Calculated properties

| Formula | Symmetry | Theory | Formation enthalpy [eV atom⁻¹] |
|---|---|---|---|
| CeRhAs | Pnma | MS2 | -1.13 |